Calculated properties

Within LDA, BGa$_{3}$In$_{4}$N$_{8}$ [Pm] is found to have a mean electron effective mass of 0.07 m_e.

CoFe$_{2}$Ni [Pmm2] (applied [001]–[010] shear of +2.4%) was studied in GGA-PBEsol, where its mean distance to the nearest neighbour equals 2.455 Å, its shortest distance from Ni to its first shell of neighbours equals 2.457 Å and its longest distance from Ni to its first shell of neighbours equals 2.503 Å.